Calculated properties

Formula & Symmetry & Case & Theory & Result \\
\hline
SnRb$_{4}$O$_{4}$ & P$\bar{1}$ & H interstitial defect & the study of a defect (r²SCAN, against HSE06's band edges) & ΔE$_{f}$ of the defect at midgap under optimal growth conditions for its formation 0.08 eV \\
LaKSiSe$_{4}$ & P2$_{1}$ & H interstitial defect & the study of a defect (r²SCAN+rVV10, against HSE06's band edges) & ΔE$_{f}$ of the defect at midgap under optimal growth conditions for its formation 1.82 eV; formation energy of H_i⁺ at the VBM 0.33 eV \\
TiLi$_{5}$N$_{3}$ & C2/m & C substitutional on N & the study of a defect (r²SCAN, against HSE06's band edges) & ΔE$_{f}$ of the defect at midgap under optimal growth conditions for its formation 1.84 eV \\
InMgBr$_{3}$ & Pnma & Se substitutional on Br & the study of a defect (r²SCAN+rVV10, against HSE06's band edges, with one trapped carrier's self-interaction removed) & ΔE$_{f}$ of the defect at midgap under optimal growth conditions for its formation 0.84 eV; photon energy at the acceptor emission maximum 0.44 eV; defect capture barrier E$_{b}$ (classical) 0.06 eV \\
lead diiodide & R3m & H interstitial defect & the study of a defect (r²SCAN+rVV10, against HSE06's band edges) & ΔE$_{f}$ of the defect at midgap under optimal growth conditions for its formation 1.10 eV \\
Li2SiS3 & Cmc21 & interstitial H & the study of a defect (r²SCAN+rVV10, against HSE06's band edges) & ΔE$_{f}$ of the defect at midgap under optimal growth conditions for its formation 1.63 eV \\
tetragonal Pb$_{2}$CsCl$_{5}$ & - & S substitutional on Cl & the study of a defect (r²SCAN+rVV10, against HSE06's band edges) & ΔE$_{f}$ of the defect at midgap under optimal growth conditions for its formation 0.23 eV \\
MoMg$_{6}$H$_{12}$ & R$\bar{3}$ & interstitial H & the study of a defect (r²SCAN+rVV10, against HSE06's band edges) & ΔE$_{f}$ of the defect at midgap under optimal growth conditions for its formation 0.14 eV \\
tetragonal silver tetraiodomercurate(II) & - & H interstitial defect & the study of a defect (r²SCAN+rVV10, against HSE06's band edges) & ΔE$_{f}$ of the defect at midgap under optimal growth conditions for its formation 1.85 eV \\
lutetium sesquitelluride & Fddd & H interstitial defect & the study of a defect (r²SCAN+rVV10, against HSE06's band edges) & ΔE$_{f}$ of the defect at midgap under optimal growth conditions for its formation 1.68 eV \\
TlSbO$_{3}$ & P$\bar{3}$1c & Ge substitutional on Sb & the study of a defect (r²SCAN+rVV10, against HSE06's band edges) & ΔE$_{f}$ of the defect at midgap under optimal growth conditions for its formation -0.06 eV \\
AlMgLi$_{3}$Te$_{4}$ & Pnma & Sb substitutional on Te & the study of a defect (r²SCAN, against HSE06's band edges, with one trapped carrier's self-interaction removed) & ΔE$_{f}$ of the defect at midgap under optimal growth conditions for its formation 0.88 eV \\
TiCs$_{2}$S$_{3}$ & Cmcm & P substitutional on S & the study of a defect (r²SCAN+rVV10, against HSE06's band edges) & ΔE$_{f}$ of the defect at midgap under optimal growth conditions for its formation 1.08 eV \\
Zn$_{3}$Rb$_{2}$S$_{4}$ & Ibam & P substitutional on S & the study of a defect (r²SCAN, against HSE06's band edges) & ΔE$_{f}$ of the defect at midgap under optimal growth conditions for its formation 0.87 eV \\
potassium tetrahydridozincate & P2$_{1}$/m & interstitial H & the study of a defect (r²SCAN+rVV10, against HSE06's band edges) & ΔE$_{f}$ of the defect at midgap under optimal growth conditions for its formation 1.01 eV \\
InNaS$_{2}$ & R$\bar{3}$m & H interstitial defect & the study of a defect (r²SCAN, against HSE06's band edges) & ΔE$_{f}$ of the defect at midgap under optimal growth conditions for its formation 1.26 eV \\
NaLuS2 & R-3m & P on S's site & the study of a defect (r²SCAN, against HSE06's band edges, with one trapped carrier's self-interaction removed) & ΔE$_{f}$ of the defect at midgap under optimal growth conditions for its formation 1.15 eV; peak emission energy E$_{em}$ 1.40 eV; defect capture barrier E$_{b}$ (classical) 0.88 eV \\
caesium silver antimony bromide double perovskite & - & H interstitial defect & the study of a defect (r²SCAN+rVV10, against HSE06's band edges) & ΔE$_{f}$ of the defect at midgap under optimal growth conditions for its formation 1.78 eV; formation energy of H_i⁺ at the VBM 1.39 eV \\
BiCaCs & P4/nmm & H interstitial defect & the study of a defect (r²SCAN+rVV10, against HSE06's band edges) & ΔE$_{f}$ of the defect at midgap under optimal growth conditions for its formation 1.47 eV \\
caesium antimony chloride & R3m & S substitutional on Cl & the study of a defect (r²SCAN+rVV10, against HSE06's band edges, with one trapped carrier's self-interaction removed) & ΔE$_{f}$ of the defect at midgap under optimal growth conditions for its formation 0.19 eV \\
CdYCsTe$_{3}$ & Cmcm & H interstitial defect & the study of a defect (r²SCAN+rVV10, against HSE06's band edges) & ΔE$_{f}$ of the defect at midgap under optimal growth conditions for its formation 1.89 eV; formation energy of H_i⁺ at the VBM 0.99 eV \\
half-Heusler SnPtZr & - & H interstitial defect & the study of a defect (r²SCAN+rVV10, against HSE06's band edges) & ΔE$_{f}$ of the defect at midgap under optimal growth conditions for its formation 1.55 eV; formation energy of H_i⁺ at the VBM 0.89 eV \\
tetragonal sodium tetrathiophosphate & - & H interstitial defect & the study of a defect (r²SCAN, against HSE06's band edges) & ΔE$_{f}$ of the defect at midgap under optimal growth conditions for its formation 1.85 eV \\
orthorhombic Cu$_{2}$BaS$_{2}$ & - & P substitutional on S & the study of a defect (r²SCAN, against HSE06's band edges) & ΔE$_{f}$ of the defect at midgap under optimal growth conditions for its formation 1.04 eV \\